Simulation summary

r²SCAN gives Cd on Ru's site at the top of the slip by 1/3[1-100] on (0001) in Ru (P63/mmc) (remark: not checked against measurements; the reference site may not be converged) a segregation energy at the site closest to the fault plane (negative = bound) of -0.866 eV and a Δγ per 1% of sites (dilute random solution estimate) of -36.2 mJ/m². r2SCAN ΔSCF on r2SCAN+rVV10 geometries predicts that a Cl atom (no bond to the surface; accepting 4 H bonds from O) of reacted SiMe2Cl2 (split into C2H6ClSi (on O) and Cl (with no bond to the surface)) on OH-terminated amorphous Al2O3 (7.2 OH nm⁻²) (areal coverage of 0.90 per square nanometer) (remark: its lab check passed, but had no case like this; one small patch, and a learned potential made the glass; the surface is metastable, as it has a lower form; other products may be lower) has a Cl 2p3/2 core ionization energy (relative to the vacuum level of the surface with no adsorbate, calibrated using one experimental peak) of 203.04 eV. rev-vdW-DF2 with spin-orbit coupling gives AbA-BcB-CbC-AcA-stacked 4-layer WS2 (anion positions in capital letters, lowest atomic plane first) (remark: not checked against measurements) a layer-projected weight of the conduction band minimum (CBM) on layer 1 from the bottom of 22 %, a layer-projected weight of the conduction band minimum (CBM) on layer 2 from the bottom of 28 %, a layer-projected weight of the conduction band minimum (CBM) on layer 3 from the bottom of 28 % and a layer-projected weight of the conduction band minimum (CBM) on layer 4 from the bottom of 22 %. r2SCAN on r2SCAN+rVV10 geometries gives an O atom (bonded to C, and to Mg of the surface; one of 2 alike) of intact adsorbed CO2 on clean MgO(100) surface (areal coverage of 0.71 per square nanometer) a ground-state QTAIM charge of O of -1.28 e, a Bader charge on core-ionised O, counting the hole's positive charge of -0.71 e and a number of electrons gained by the adsorbate on core-hole formation from Bader analysis, which overestimates the charge transfer of 0.28. scalar-relativistic MP2 predicts that an isolated pair of neutral As and Tc atoms (lowest electronic state found, spin-unrestricted) (remark: unlike r2SCAN's) has an excess of α over β electrons at an interatomic distance of 2.2 Å of 2. r2SCAN ΔSCF on r2SCAN+rVV10 geometries gives a Sn atom (in C6H18N3Sn; bonded to 3 N, and to 3 O of the surface) of the adsorbed product of the step O-H* + Sn(NMe2)4 → O-Sn(NMe2)3* + HNMe2 on hydroxylated monoclinic HfO2(001), with 7.6 bridging OH per nm² (coverage 0.95 per nm²) (remark: not checked against measurements; the product may have lower forms) a core-level Sn 3d5/2 binding-energy shift (relative to Sn bonded to 4 N in gaseous Sn(NMe2)4) of -0.39 eV, an initial-state part of the Sn 3d5/2 shift (relative to Sn bonded to 4 N in gaseous Sn(NMe2)4) of 0.54 eV and a final-state (screening) part of the Sn 3d5/2 shift (relative to Sn bonded to 4 N in gaseous Sn(NMe2)4) of -0.93 eV. r2SCAN+rVV10//rev-vdW-DF2 predicts that solid Al2(C12H18N2O2)(Me)4 (C12H18N2O2 has SMILES CC([O-])=CC(C)=NCCN=C(C)C=C(C)[O-]) (molecular crystal, sp. gr. P-1, Z(primitive) = 1) (remark: the same calculation in rev-vdW-DF2 missed its lab check on differences between like compounds; melting and decomposition are ignored; a very soft mode may overstate the entropy and pressure) has a decimal logarithm of the saturated vapour pressure in Pa at 25 °C of -8.4, a decimal logarithm of the saturated vapour pressure in Pa at 125 °C of -1.2, a decimal logarithm of the saturated vapour pressure in Pa at 175 °C of 1.1, a decimal logarithm of the saturated vapour pressure in Pa at 225 °C of 3.0 and a sublimation temperature T_sub at a vapour pressure of 1 mmHg of 473 K. r²SCAN gives a Ga atom (bonded to 4 O; 3.55 Å from the defect) at interstitial H (charge -1; as H on metal; nearest metals Zn at 1.9 Å, In at 1.9 Å, Ga at 2.6 Å, In at 2.8 Å and Zn at 2.8 Å) in amorphous oxide with a metal composition of In:Ga:Zn = 1:3:2 (remark: not checked against measurements; a learned potential made the glass; usually not the lowest form at this charge; includes a lasting rearrangement of the glass; without the cell's charged background, about 0.2 eV higher per unit of positive charge; with the core hole its sign may differ) an initial-state Ga 1s core-level binding energy shift relative to the Ga average in the defect-free film of 0.35 eV and an initial-state chemical shift of the Ga 1s XPS binding energy from the same atom's defect-free value of -0.07 eV. HSE06 gives V_Ge near the interface of Si0.5Ge0.5 grown pseudomorphically on Si(001) (0.7 Å from interface 1 on the Si0.5Ge0.5 side, at a site with 1 Ge and 3 Si nearest neighbours) (remark: one site in one model; a nearby site is lower; a lower state of another sort isn't counted; includes a wider rearrangement of the stack; this method missed its lab check) an optical (vertical) defect level for charge 0 → -1, referenced to the valence band edge of Si0.5Ge0.5 of 0.53 eV, an E_rel (q: 0 → -1, after the vertical transition) of 0.16 eV, an optical (vertical) defect level for charge -1 → 0, referenced to the valence band edge of Si0.5Ge0.5 of 0.22 eV, an E_rel (q: -1 → 0, after the vertical transition) of 0.15 eV and a ΔQ = (Σ mi ΔR_i²)^½ between charge states 0 and -1 of 2.6 amu^½ Å. LAK ΔSCF on r2SCAN geometries gives an In atom (neighbours O at 2.05, 2.19, 2.21, 2.31 and 2.49 Å; H at 1.84 Å; nearest metal In at 2.94 Å; 1.84 Å from the defect) at an O vacancy holding one H (charge -1; as H on metal; the missing O was bonded to 2 In and 2 Zn; nearest metals In at 2.2 Å, In at 2.2 Å, Zn at 2.5 Å, Zn at 2.9 Å and Zn at 3.0 Å) in amorphous oxide with a metal composition of In:Ga:Zn = 2:1:2 (remark: not checked against measurements; a learned potential made the glass; it may ionize in a larger cell; metals trap two of the electrons, and in HSE06 such forms are almost never as stable as charge +1; includes a lasting rearrangement of the glass; without the cell's charged background, about 0.2 eV higher per unit of positive charge) an EB(In 3d) − ⟨EB(In 3d, defect-free film)⟩ of -0.22 eV. r2SCAN+rVV10//rev-vdW-DF2 gives an adlayer of atomic Cl on Ni/Si-terminated NiSi(111) (1.16 nm² cell) (remark: not checked against measurements; the surface itself rearranges) a mean formation energy per adsorbate at 11.2 per nm², against Cl2(g) of -1.71 eV. LAK on r2SCAN geometries predicts that an In atom (bonded to 6 O; 3.90 Å from the defect) at an O vacancy holding one H (charge +1; as H on metal; the missing O was bonded to 1 In and 2 Zn; nearest metals Zn at 1.9 Å, In at 2.0 Å, Zn at 2.0 Å, In at 3.2 Å and Zn at 3.3 Å) in amorphous In-Zn oxide (In:Zn = 1:2) (remark: such values missed their lab check, which had only other elements; a learned potential made the glass) has an indium-115 quadrupolar coupling C_Q of -119 MHz. HSE06 predicts that a F-on-O substitution adjacent to a vacant La site in hexagonal La2O3 (lowest-energy configuration for each charge state) (remark: not checked against measurements) has a lowest principal value of the elastic dipole tensor for q = -2, EF = E_VBM (positive = expansive) of 5.4 eV, a middle of the three eigenvalues of the elastic dipole P, charge state q = -2, Fermi level pinned at the VBM, P > 0 for expansion of 7.9 eV and a maximum eigenvalue of the elastic dipole tensor Pij for q = -2 and EF = E_VBM (positive = expansive) of 9.2 eV. r2SCAN+rVV10 predicts that a surface Ga atom (bonded to 3 As, and to S of the adsorbate; 0.4 Å below the adsorbate-free surface's top heavy atom) beside intact adsorbed EtSH on clean GaAs(110) surface (areal coverage of 0.74 per square nanometer) has a minimum bond distance r_min(Ga–As) of 2.44 Å, a Ga-As bond length (max) of 2.45 Å and a Ga(surface)-S(adsorbate) bond distance of 2.50 Å. ωB97M-V//ωB97X-D3(BJ) predicts that the gas-phase dissociation WOCl4(SMe2)⁺ (in loosely held pieces) → WOCl3(SMe2) + Cl⁺ (remark: not checked against measurements; DFT may falsely share the charge between the ion's pieces) has a 0 K dissociation energy of 6.41 eV. B2GP-PLYP-D3(BJ)//ωB97X-D3(BJ) gives the electron-induced dipolar dissociation of gaseous Rh(O)H2 into H⁻ and Rh(O)H⁺ (remark: not checked against measurements) a minimum energy thermochemically required for the reaction at 0 K of 11.08 eV. r²SCAN predicts that N-substituted 4H-SiC (P63mc, dopant concentration 7.6×10²⁰ cm⁻³, 1.56% of C positions) (periodic array of neutral dopants, site beside 4 Si (quasi-cubic), at the undoped r2SCAN lattice, site symmetry 3m) (remark: not checked against measurements; another form is close in energy, and other methods may prefer it) has a ⟨dNN⟩ around N of 1.914 Å, a shortest distance from N to an atom in its first coordination shell of 1.913 Å, a longest N nearest-neighbor bond length of 1.914 Å, a shift of N away from its nominal lattice site of 0.00 Å, an average nearest-neighbor distance of the replaced atom in the undoped crystal of 1.887 Å and a mean Δa/a0 (free cell) of -0.051 %. r2SCAN+rVV10 gives SiH2(NHtBu)2 adsorbed on α-quartz SiO2(0001) with 9.7 geminal silanols per nm² (coverage 0.70 per nm², intact) (remark: this method missed its lab check) an adsorption energy (negative if bound) of -0.89 eV. ωB97X-D3(BJ) gives gaseous ScCl3(AsH3)⁻ (doublet, anion of: (arsine)trichloroscandium) a Hirshfeld spin population on the arsine ligand of 0.11. r²SCAN gives wurtzite AlN doped with 16.7% B on the cation sites ((0001)-oriented film at -2% biaxial strain, single Al40B8N48 special quasirandom structure) (remark: not checked against measurements) a cell parameter a of 2.961 Å and a lattice constant c of 4.921 Å. rev-vdW-DF2 gives Ti(NO3)4(s) (crystal of discrete molecules packed in P21/c, 4 f.u. in the primitive cell) (remark: this method missed its lab check on differences between like compounds) a zero-point energy contribution to the sublimation enthalpy of -3.4 kJ mol⁻¹. r2SCAN+rVV10 predicts that cation–anion codoped Pca2₁ ZrO2 (V on 12.5% of cation sites, N on 6.25% of anion sites) (cell and ions relaxed to zero stress, single Zr28V4O60N4 SQS cell) (remark: the polar phase is strongly distorted; a more distorted form of the stress-free polar phase is lower) has an εr^S (static, mean) of 29.6, a low-frequency dielectric constant along [100], the long axis, at constant strain of 21.5, a strain-clamped static dielectric constant εbb of 32.9 and a static dielectric constant along the polar c axis at fixed strain of 34.6. optB88-vdW//r2SCAN+rVV10 gives the reaction O-H* + MoO2Cl2 → O-MoO2Cl* + HCl at a full inhibitor layer of 3-hexyne (bound by hexyne + H* → C6H11*; 2.7 per nm²), less one molecule per cell, on amorphous TiO2 with 4.1 OH per nm² (1.46 nm² cell) (remark: not checked against measurements; one patch of a glass that a learned potential made; the separated products may be too high) an overall reaction energy, separated reactants to separated products of -0.41 eV. r2SCAN-D4/SMD//B3LYP-D4 predicts that F⁻-induced Si–H bond scission in the SiGe model cluster Si(GeH3)2(SiH3)–H in water (extra explicit waters: 3, etchant: 1 M, mechanism: associative) (remark: this method missed its lab check) has a Δ‡G at 25 °C (greatest increase from the reactants or any preceding local minimum) of 113.4 kJ mol⁻¹ and a log10 of the reaction rate per bond in 1/s from the Eyring equation at 25 °C with 1 M etchant of -7.1. rev-vdW-DF2 predicts that the elementary step Al(CH3)2* + * → Al(CH3)* + CH3* on Cu(111) (remark: this method puts whole depositions too far uphill) has an energy change of the surface reaction, each species adsorbed on its own of 0.26 eV. PBEsol (partly with r2SCAN force constants) + T-matrix and Boltzmann transport predicts that an interstitial Na atom in w-AlN (q = +1, without phonon-carrier scattering, orientational average) (remark: the same calculation in r2SCAN missed its lab check on dopants that give free carriers; the defect's scattering is probably a little low) has a threshold defect concentration (10% decrease in lattice thermal conductivity κ_lat, 300 K) of 1.2e+19 cm⁻³ and a threshold defect concentration (50% decrease in lattice thermal conductivity κ_lat, 300 K) of 1.9e+20 cm⁻³. GGA-PBEsol predicts that (Y, Mo) co-doped anatase TiO2 (2 Y_Ti + 1 Mo_Ti in 8 f.u.) (lowest-energy config. found, stress σ = 0, s.g. P1, ideal anatase axes a ≤ b) (remark: the same calculation in PBEsol on the r2SCAN+rVV10 structure missed its lab check; the anatase cell is partly reconstructed) has an ε∞,aa of 5.55, a relative permittivity at optical frequencies for E ∥ b of 5.88 and an optical permittivity ε∞ along c of 5.15. CCSD(T)//ωB97X-D3(BJ) predicts that gaseous BCl2(NHMe) (name: dichloro(methylamino)borane) (remark: not checked against measurements; the ion is at best metastable) has a first VDE of the corresponding monoanion of 0.66 eV. PBEsol + Landauer transport gives the Σ41 (338)[1-10] symmetric tilt grain boundary in bcc Mo (remark: the same calculation in r2SCAN missed its lab check) a resistance–area product (RA) of 0.745 fΩ m², a mean electron reflection probability of 48.3 % and a Landauer conductance per unit area of 0.6487 ×10¹⁵ S/m². transition-state theory on r2SCAN-D4//ωB97M-V gives the gas-phase reaction AlMeCl2 + H2O → AlMeCl(OH) + HCl (remark: not checked against measurements; the saddle lies below the separated products; the reactants first form a complex; the barrier from the reactants' complex may be much higher) a common logarithm of the pseudo-unimolecular rate constant in s⁻¹ at 200 °C with the co-reactant at 100 Pa of 4.5, a common logarithm of the pseudo-unimolecular rate constant in s⁻¹ at 300 °C with the co-reactant at 100 Pa of 4.2 and a common logarithm of the pseudo-unimolecular rate constant in s⁻¹ at 400 °C with the co-reactant at 100 Pa of 3.9. r²SCAN predicts that Ag substituting for Al at the Σ5 (310)[001] symmetric tilt grain boundary in CsCl-type NiAl (substituting on the most open Al site, one solute atom per 0.78 nm²) (remark: not checked against measurements) has an impurity segregation energy with respect to a substitutional lattice site in bulk NiAl (negative if bound) of -0.63 eV. ωB97M-V//PBE0-D3(BJ) gives the gas-phase reaction Li(NEt2) → LiH + EtN=CHMe (remark: not checked against measurements; the saddle lies below the separated products) a ΔH‡ (298 K), one step of 84.5 kJ mol⁻¹, a Gibbs free energy of activation at 298 K and 1 bar (one step) of 83 kJ mol⁻¹, a Gibbs free energy of activation at 500 K and 1 bar (one step) of 81 kJ mol⁻¹ and a Gibbs free energy of activation at 700 K and 1 bar (one step) of 78 kJ mol⁻¹.